First-principles data

| Crystal | Space group | System | Functional | Remark | Result |
|---|---|---|---|---|---|
| amorphous Ga-Zn oxide (Ga:Zn = 2:1) | - | Ga atom (with a share of the trapped electrons; neighbours O at 1.84, 1.93 and 1.99 Å; nearest metal Ga at 2.61 Å; 1.45 Å from the defect) at an O vacancy (charge 0; the missing O was bonded to 3 Ga; nearest metals Ga at 1.4 Å, Ga at 1.6 Å, Ga at 2.3 Å, Ga at 3.4 Å and Zn at 3.4 Å) | r2SCAN | a learned potential made the glass | change in s-orbital occupation in the atomic sphere relative to the same atom in the defect-free structure 0.10 |
| Ru | No. 194 | free-standing (0001) nanofilm (thickness 1.07 nm), 5 atomic layers thick, top surface covered by an ordered hydrogen overlayer at 7.9 atoms nm⁻², T = 300 K, current ∥ [112̄0] | r2SCAN | not checked against measurements | ballistic conductance per width G/W at -0.2 eV relative to the Fermi level 19.1 G₀/nm; ballistic conductance per width G/W at -0.1 eV relative to the Fermi level 20.8 G₀/nm; ballistic conductance per width G/W at +0.1 eV relative to the Fermi level 21.4 G₀/nm; ballistic conductance per width G/W at +0.2 eV relative to the Fermi level 21.3 G₀/nm |
| gas-phase reaction Fe(nacnac)2 → Fe(nacnac) + nacnac | - | nacnac: N,N'-dimethyl-2,4-pentanediiminato | r²SCAN-D4//PBE0-D3(BJ) | not checked against measurements; a ground state's spin is unsure | bond-breaking enthalpy at 298 K 442.9 kJ mol⁻¹ |
| an isolated pair of neutral Mn and Hg atoms | - | lowest electronic state found, classical scattering by the repulsive part of the potential, by centre-of-mass energy | scalar-relativistic LDA | not checked against measurements | diffusion cross section at 100 eV 4.59 Å²; diffusion cross section at 300 eV 2.85 Å²; diffusion cross section at 1000 eV 1.61 Å²; diffusion cross section at 3000 eV 0.887 Å² |
| gas-phase dissociation ZnH(OMe)⁻ → ZnH + OCH3⁻ | - | - | ωB97M-V//ωB97X-D3(BJ) | not checked against measurements; the ion is at best metastable | ΔE of dissociation at 0 K 2.08 eV |
| gas-phase reaction TiF4 + NH3 → TiF3(NH2) + HF | - | - | transition-state theory on r²SCAN-D4//PBE0-D3(BJ) | not checked against measurements; the saddle lies below the separated products; the barrier from the reactants' complex may be much higher | log10 of the effective first-order rate constant in s⁻¹ for 100 Pa of coreactant at 200 °C -4.8; log10 of the effective first-order rate constant in s⁻¹ for 100 Pa of coreactant at 300 °C -3.3; log10 of the effective first-order rate constant in s⁻¹ for 100 Pa of coreactant at 400 °C -2.3 |
| gas-phase reaction Mo(CH2CHCH2)4 → Mo(CH2CHCH2)2 + CH2CHCH2CH2CHCH2 | - | - | optB88-vdW//PBE0-D3(BJ) | the same calculation in ωB97M-V missed its lab check on main-group barriers; the saddle lies below the separated products; the products need a change of spin | activation enthalpy of an individual reaction step at 298 K 125.5 kJ mol⁻¹ |
| Si DB backed by three Si atoms near the Si(001)/Al₂O₃ interface | - | 0.9 Å into the Si from interface 1, the upper (001) face of Si against Al2O3, total charge 0, reaction: Si-H + H2O → Si-OH + H2 | r²SCAN+rVV10 | one path at one site in one model; a route with other bond changes is lower; not checked against measurements | E(TS) w.r.t. isolated passivated site (q = 0) + gas-phase H₂O 1.47 eV |
| wurtzite ZnO | P63mc | In on Zn's site next to a vacancy of Zn, charge 0, spin 1/2, about C1 symmetry, nucleus: O with 3 Zn at 2.00 to 2.01 Å, with the most spin | DD-PBE0 on HSE06 geometries | - | ¹⁷O Fermi contact term -52.8 MHz; ¹⁷O axial hyperfine parameter b with A∥ = a + 2b -125 MHz; ¹⁷O quadrupolar coupling constant CQ -12.9 MHz; atomic spin population (Voronoi partitioning) 0.848 electrons |
| amorphous SiO₂ with 4.1 OH/nm² | - | band of the symmetric Si-Cl stretch of Cl bonded to Si (one mode per cell) at the reacting site after the step O-H* + Si2Cl6 → O-Si(SiCl3)Cl2* + HCl (SiCl3 = trichlorosilyl), 1.5 nm² surface cell | r²SCAN+rVV10 | such values missed their lab check in r2SCAN+rVV10; one small patch, and a learned potential made the glass; the product may have lower forms; less sure, as it couples to atoms that were held | ν̃_harm 478 cm^-1; ω_harm (D in place of H) 477 cm^-1 |
| GeSi3 | P-4m2 | Gd on Ge's site, an ordered alloy | r²SCAN with HSE06 band edges | such peaks were too low in GaN; this method missed its lab check on levels | luminescence peak if a centre of charge 0 captures an electron radiatively 0.54 eV |
| amorphous HfO2 with 6.7 OH per nm² | - | reaction O-[C3H9Si]* + Hf(OtBu)4 → O-Hf(OtBu)3* + [C3H9Si]OtBu (Hf(OtBu)4 = tetrakis(tert-butoxo)hafnium) at a full inhibitor layer of (dimethylamino)trimethylsilane (bound by SiMe3(NMe2) + H* → SiC3H9* + C2H7N; 2.5 per nm²), 1.19 nm² cell, gas at 10 Pa | transition-state theory on rev-vdW-DF2//r²SCAN+rVV10 | not checked against measurements; crowded by its periodic images; one patch of a glass that a learned potential made; with estimated vibrations | common logarithm of the forward reaction rate coefficient (per second, from the adsorbed state) at 250 °C -12.1 |